trigonal barium magnesium tantalum oxide (Ba<sub>3</sub>MgTa<sub>2</sub>O<sub>9</sub>) (P-3m1) by r²SCAN -> NN Ta–O separation 1.93 Å, NN Mg–O separation 2.12 Å, NN Ba–O separation 2.88 Å
Ti6VGa5 (P2/m) by r²SCAN -> NN Ti–Ga separation 2.73 Å, NN Ti–V separation 2.76 Å
monoclinic HfBr<sub>2</sub>Cl<sub>6</sub> (C2/c) by r2SCAN+rVV10 -> NN Hf–Cl separation 2.31 Å, NN Br–Cl separation 2.36 Å
tetragonal intermetallic La<sub>2</sub>ZnAl (P4/mmm) by r²SCAN -> NN La–Zn separation 3.26 Å, NN La–Al separation 3.29 Å